Calculated properties

According to DFT (r2SCAN), Ca2AuO2Cl (space group R-3m, no. 166) (biaxially strained by +1% in the (0001) plane) has an E_strained − E_unstrained of 1.510 meV atom⁻¹ and a mean in-plane stress (negative in compression) of 1.268 GPa.
According to TM, LuAsSb (space group P4/nmm, no. 129) (lattice parameters set to CeAsSb values) (remark: doubtful: the cell isn't fully relaxed) has a calculated band gap of 0.0 eV.
At the hybrid DFT (HSE06) level, CoRu5Sn6 (space group C2/m, no. 12) (biaxially strained by +1.2% in the (001) plane) (remark: doubtful: the cell isn't fully relaxed) shows a net magnetization of 0.4 μB per atom.
At the DFT (r2SCAN) level, HfGeO4 (space group Cmmm, no. 65) (biaxially strained by -3.6% in the (100) plane) shows a median photon energy hν for optical transitions of 10.90 eV, an E_strained − E_unstrained of 54.80 meV atom⁻¹ and a mean in-plane stress (negative in compression) of -23.80 GPa.
At the vdW-DF3-opt1 level, Hf4Ru5Li (space group P4/mmm, no. 123) shows a cell volume per atom of 16 Å³ per atom.
At the PBEsol+SOC level, Ba2FeCoO6 (space group Fm-3m, no. 225) shows an average DOS within approximately ±0.2 eV of the Fermi level of 0.465 states/eV per atom, a maximum local spin moment of 2.618 μ_B and a largest single-atom μ_orb (magnitude) of 0.109 μ_B.
At the PET-OMat-S (machine-learned potential) level, HfTi2Cr2N5 (space group R-3m, no. 166) (remark: not the ground state) shows a C44 of 157.3 GPa, a Poisson's ratio (Voigt–Reuss–Hill average) of 0.236, a longitudinal sound speed in the polycrystalline material of 7.382 km s⁻¹, a polycrystalline transverse sound velocity of 4.339 km s⁻¹ and a Debye temperature (elastic) of 672.0 K.
According to r²SCAN+D3(BJ), Sn4TeS7 (space group P3m1) has a direction-averaged hole mass m_h (harmonic mean) of 0.521 m_e.
At the SevenNet-0 (machine-learned potential) level, Zr4CdC2As (space group P-6m2, no. 187) shows a C44 of 48.12 GPa, a Poisson's ratio (Voigt–Reuss–Hill average) of 0.340, a longitudinal sound speed in the polycrystalline material of 5.324 km s⁻¹, a polycrystalline transverse sound velocity of 2.623 km s⁻¹ and a Debye temperature (elastic) of 336.7 K.
According to DFT-LDA, UCoAl4 (space group P-62m) (+3% uniaxial strain along [0001]) has an average DOS within approximately ±0.4 eV of the Fermi level of 1.283 states/eV per atom, a spin polarisation near the Fermi level of 37.69 % and a maximum local spin moment of 1.282 μ_B.
At the EAM (force field) level, TaWCo3Ni3 (space group Amm2, no. 38) shows a cell volume per atom of 12 Å³ per atom.
At the revM11 level, C8O4Se2 (space group Pnnm) shows a calculated minimum vertical band gap of 7.167 eV.